Q: What does DD-PBE0 on HSE06 geometries give for an antimony atom occupying a lanthanum lattice site in hexagonal La₂O₃ (P3̄m1, #164) (charge +1, spin 1/2, about C3v symmetry, nucleus: O with 5 La at 2.44 to 2.82 Å, 3.21 Å from the atom with the most spin, mean of 3 alike) (remark: this charge is never the stable one)?
A: The isotropic ¹⁷O hyperfine coupling a is -7.60 MHz, the axial ¹⁷O hyperfine coupling b (A∥ = a + 2b) is -4.05 MHz, the quadrupole coupling eQVzz/h of ¹⁷O is 0.90 MHz and the net spin on the atom (in its Voronoi cell) is 0.030 electrons.

Q: What does HSE06 hybrid DFT give for a calcium atom occupying a gallium lattice site adjacent to a tin atom occupying a gallium lattice site in β-Ga₂O₃ (C2/m, #12) (charge +1, spin 1/2, on the Ga site with 6 O at a mean 2.00 Å and the Ga site with 6 O at a mean 2.00 Å, about C1 symmetry, nucleus: O with 3 Ga at 1.84 to 1.97 Å, 2.78 Å from the atom with the most spin)?
A: The isotropic ¹⁷O hyperfine coupling a is -14.4 MHz, the axial ¹⁷O hyperfine coupling b (A∥ = a + 2b) is -12.0 MHz, the quadrupole coupling eQVzz/h of ¹⁷O is 4.14 MHz, the field-gradient asymmetry η is 0.52, the net spin on the atom (in its Voronoi cell) is 0.067 electrons and the net s spin on the atom (in its PAW sphere) is 0.002 electrons.

Task: estimate the PBEsol on HSE06 geometries result for a nitrogen atom occupying an oxygen lattice site adjacent to a silicon atom occupying a zirconium lattice site in m-ZrO₂ (charge 0, spin 1/2, on the O site with 4 Zr at a mean 2.21 Å, about C1 symmetry, nucleus: O with 3 Zr at 2.07 to 2.17 Å, 2.41 Å from the atom with the most spin) (remark: this charge is never the stable one).
Answer: isotropic ¹⁷O hyperfine coupling a -37.5 MHz, axial ¹⁷O hyperfine coupling b (A∥ = a + 2b) -28.3 MHz, quadrupole coupling eQVzz/h of ¹⁷O -1.65 MHz and net spin on the atom (in its Voronoi cell) 0.180 electrons

Task: estimate the r2SCAN on HSE06 geometries result for a silver atom occupying a titanium lattice site in rutile (TiO₂) (charge 0, spin 1/2, about D2h symmetry, nucleus: O with 2 Ti at 1.89 to 1.90 Å and 1 Ag at 2.09 Å, 2.09 Å from the atom with the most spin, mean of 2 alike) (remark: this charge is never the stable one; in a test radical the isotropic part was over 25% off the all-electron value).
Answer: isotropic ¹⁷O hyperfine coupling a -88.7 MHz and axial ¹⁷O hyperfine coupling b (A∥ = a + 2b) -25.1 MHz

Task: estimate the HSE06 hybrid DFT result for a barium atom occupying a hafnium lattice site adjacent to a niobium atom occupying a hafnium lattice site in monoclinic HfO₂ (charge 0, spin 1/2, about C1 symmetry, nucleus: O with 2 Hf at 2.00 to 2.06 Å, 1 O at 2.04 Å and 1 Ba at 2.45 Å, 2.04 Å from the atom with the most spin) (remark: this charge is never the stable one).
Answer: isotropic ¹⁷O hyperfine coupling a -66.4 MHz, axial ¹⁷O hyperfine coupling b (A∥ = a + 2b) -72.1 MHz, quadrupole coupling eQVzz/h of ¹⁷O -6.22 MHz, field-gradient asymmetry η 0.37, net spin on the atom (in its Voronoi cell) 0.425 electrons and net s spin on the atom (in its PAW sphere) 0.011 electrons

Q: What does DD-PBE0 on HSE06 geometries give for a calcium atom occupying an aluminum lattice site adjacent to a nitrogen atom occupying an oxygen lattice site in corundum (Al₂O₃) (charge -1, spin 1/2, about C1 symmetry, nucleus: O with 3 Al at 1.81 to 1.93 Å and 1 Ca at 2.29 Å, 2.72 Å from the atom with the most spin)?
A: The isotropic ¹⁷O hyperfine coupling a is -4.12 MHz, the axial ¹⁷O hyperfine coupling b (A∥ = a + 2b) is -2.02 MHz, the quadrupole coupling eQVzz/h of ¹⁷O is 3.32 MHz and the net spin on the atom (in its Voronoi cell) is 0.010 electrons.

Task: estimate the HSE06 hybrid DFT result for Cd on Ge's site in rutile GeO2 (P42/mnm) (charge -1, spin 1/2, about D2h symmetry, nucleus: O with 3 Ge at 1.87 to 1.90 Å, 4.46 Å from the atom with the most spin, mean of 8 alike).
Answer: isotropic ¹⁷O hyperfine coupling a -1.57 MHz, axial ¹⁷O hyperfine coupling b (A∥ = a + 2b) -2.23 MHz, quadrupole coupling eQVzz/h of ¹⁷O 7.98 MHz, field-gradient asymmetry η 0.14, net spin on the atom (in its Voronoi cell) 0.011 electrons and net p spin on the atom (in its PAW sphere) 0.010 electrons

Task: estimate the HSE06 hybrid DFT result for a cadmium atom occupying an indium lattice site in c-In₂O₃ (charge 0, spin 1/2, on the In site with 6 O at a mean 2.19 Å, about C2 symmetry, nucleus: O with 3 In at 2.15 to 2.20 Å and 1 Cd at 2.25 Å, 2.82 Å from the atom with the most spin, mean of 2 alike).
Answer: isotropic ¹⁷O hyperfine coupling a -18.8 MHz, axial ¹⁷O hyperfine coupling b (A∥ = a + 2b) -25.5 MHz, quadrupole coupling eQVzz/h of ¹⁷O -0.81 MHz, field-gradient asymmetry η 0.78, net spin on the atom (in its Voronoi cell) 0.156 electrons and net s spin on the atom (in its PAW sphere) 0.004 electrons

Task: estimate the HSE06 hybrid DFT result for a technetium atom occupying a silicon lattice site in alpha-quartz SiO₂ (P3₂21, #154) (charge -1, spin 2, about C2 symmetry, nucleus: O with 1 Si at 1.57 Å and 1 Tc at 1.93 Å, 1.93 Å from the atom with the most spin, mean of 2 alike).
Answer: isotropic ¹⁷O hyperfine coupling a -7.17 MHz, axial ¹⁷O hyperfine coupling b (A∥ = a + 2b) 2.10 MHz, quadrupole coupling eQVzz/h of ¹⁷O -3.64 MHz, field-gradient asymmetry η 0.29, net spin on the atom (in its Voronoi cell) 0.154 electrons and net s spin on the atom (in its PAW sphere) 0.004 electrons

Q: What does PBEsol on HSE06 geometries give for a fluorine atom occupying an oxygen lattice site adjacent to silicon on the hafnium site in zircon-type HfSiO₄ (charge +2, spin 1/2, about C1 symmetry, nucleus: O with 2 Si at 1.71 to 1.77 Å and 1 Hf at 2.56 Å, 2.64 Å from the atom with the most spin)?
A: The isotropic ¹⁷O hyperfine coupling a is -8.20 MHz, the axial ¹⁷O hyperfine coupling b (A∥ = a + 2b) is -5.04 MHz, the quadrupole coupling eQVzz/h of ¹⁷O is -6.24 MHz and the net spin on the atom (in its Voronoi cell) is 0.030 electrons.

Q: What does DD-PBE0 on HSE06 geometries give for an oxygen divacancy in zircon-type ZrSiO₄ (charge -1, spin 1/2, about C2 symmetry, nucleus: O with 1 Si at 1.61 Å and 2 Zr at 2.21 to 2.24 Å, 2.24 Å from the atom with the most spin, mean of 2 alike) (remark: this charge is never the stable one)?
A: The isotropic ¹⁷O hyperfine coupling a is 3.68 MHz, the axial ¹⁷O hyperfine coupling b (A∥ = a + 2b) is -1.80 MHz and the net spin on the atom (in its Voronoi cell) is 0.034 electrons.

Q: What does HSE06 hybrid DFT give for an aluminum atom occupying a zirconium lattice site adjacent to a tantalum atom occupying a hafnium lattice site in HfZrO₄ (Pc, #7) (polar orthorhombic phase, Hf and Zr in alternate (001) planes, charge +1, spin 1/2, about C1 symmetry, nucleus: O with 1 Ta at 2.04 Å and 2 Zr at 2.04 to 2.33 Å, 2.67 Å from the atom with the most spin) (remark: a lower, rearranged state exists)?
A: The isotropic ¹⁷O hyperfine coupling a is -9.26 MHz, the axial ¹⁷O hyperfine coupling b (A∥ = a + 2b) is -8.66 MHz, the quadrupole coupling eQVzz/h of ¹⁷O is 2.33 MHz, the field-gradient asymmetry η is 0.64, the net spin on the atom (in its Voronoi cell) is 0.048 electrons and the net s spin on the atom (in its PAW sphere) is 0.001 electrons.